Calculated properties

According to DFT (PBEsol), β-Zn2V2O7 has a weighted surface energy of the Wulff shape of 0.47 J/m², a fractional area of the dominant set of symmetry-equivalent faces on the Wulff polyhedron of 38 %, a degree of flatness of the equilibrium particle shape of 1.02, an elongation of the Wulff shape of 1.21, a particle sphericity from the Wulff construction of 0.90 and a formation energy of a 5 nm nanoparticle of -2.005 eV atom⁻¹.